Calculated properties

Q: What does DFT-HSE06 give for interstitial H next to interstitial O in 4H-SiC [P63mc] (4H polytype, charge 0, spin 1/2, about C1 symmetry, nucleus: C with 4 Si at 1.87 to 1.90 Å, 4.48 Å from the atom with the most spin) (remark: this charge is never the stable one)?
A: The isotropic ¹³C hyperfine coupling a is 25.8 MHz, the axial ¹³C hyperfine coupling b (A∥ = a + 2b) is 1.07 MHz, the net spin on the atom (in its Voronoi cell) is 0.012 electrons, the net s spin on the atom (in its PAW sphere) is 0.004 electrons and the net p spin on the atom (in its PAW sphere) is 0.006 electrons.

Q: What does PBEsol on HSE06 geometries give for F on C's site in C [Fd-3m] (charge -1, spin 1, about C3v symmetry, nucleus: C with 4 C at 1.46 to 1.55 Å, 1.46 Å from the atom with the most spin, mean of 3 alike)?
A: The isotropic ¹³C hyperfine coupling a is -8.30 MHz, the axial ¹³C hyperfine coupling b (A∥ = a + 2b) is 0.58 MHz and the net spin on the atom (in its Voronoi cell) is 0.001 electrons.

Q: What does r2SCAN on HSE06 geometries give for a C–C defect pair (CO–CO) in α-quartz SiO2 [#154] (charge +1, spin 1/2, about C1 symmetry, nucleus: C with 1 C at 1.30 Å and 2 Si at 1.82 to 1.88 Å, part of the defect, 1.3 Å from the atom with the most spin) (remark: this charge is never the stable one; in a test radical the isotropic part was over 25% off the all-electron value)?
A: The isotropic ¹³C hyperfine coupling a is -4.11 MHz and the axial ¹³C hyperfine coupling b (A∥ = a + 2b) is 24.4 MHz.